HfZrO4 [Pc], Ta on Hf's site next to Y on Zr's site, polar orthorhombic phase, Hf and Zr in alternate (001) planes, charge -1, spin 1/2, about C1 symmetry, nucleus: O with 1 Hf at 2.09 Å, 2 Zr at 2.17 to 2.21 Å and 1 Ta at 2.27 Å, 2.27 Å from the atom with the most spin by r²SCAN on HSE06 geometries -> ¹⁷O quadrupolar coupling constant CQ -0.77 MHz, spin-up minus spin-down electron count in the atom's Voronoi cell 0.036 electrons
baddeleyite-type hafnium oxide, point defect Os_Hf, charge -1, spin 1/2, about C1 symmetry, nucleus: O with 3 Hf at 2.13 to 2.24 Å and 1 Os at 2.21 Å, 2.21 Å from the atom with the most spin by r²SCAN on HSE06 geometries -> ¹⁷O quadrupolar coupling constant CQ -2.34 MHz, spin-up minus spin-down electron count in the atom's Voronoi cell 0.016 electrons
cubic Y2O3 [Ia-3], N on O's site next to N on O's site, charge +2, spin 1, about C2 symmetry, nucleus: O with 4 Y at 2.20 to 2.35 Å, 4.61 Å from the atom with the most spin, mean of 2 alike by r²SCAN on HSE06 geometries -> ¹⁷O quadrupolar coupling constant CQ -0.88 MHz, spin-up minus spin-down electron count in the atom's Voronoi cell 0.005 electrons
zirconium silicate (ZrSiO4) [I4_1/amd, tetragonal], V_O–V_Si complex, charge -1, spin 1/2, about C1 symmetry, nucleus: O with 1 Si at 1.62 Å and 2 Zr at 2.27 to 2.28 Å, 2.23 Å from the atom with the most spin by r²SCAN on HSE06 geometries (remark: this charge is never the stable one) -> ¹⁷O quadrupolar coupling constant CQ -3.81 MHz, spin-up minus spin-down electron count in the atom's Voronoi cell 0.088 electrons